La2O3(0001) (hexagonal phase, clean surface), Cl atom (bonded to 3 La of the surface) of the adsorbed product of the step MoO2Cl2 → MoO2Cl* + Cl*, coverage 0.83 per nm² by r2SCAN+rVV10 (remark: the product may have lower forms) -> shortest Cl–La bond length to the surface 2.89 Å, d_max(Cl–La_surf) 3.01 Å, vertical distance above the highest heavy atom of the adsorbate-free surface 1.0 Å